At the HSE06 with spin-orbit coupling level, HfS5 (Cmcm, orthorhombic) shows a topological bandgap Eg,topo (HSE06) of 0.00 eV. At the DFT (r2SCAN) level, CaRhO4 (Pbcn, orthorhombic) shows a net magnetization of 0.5 Bohr magnetons per atom.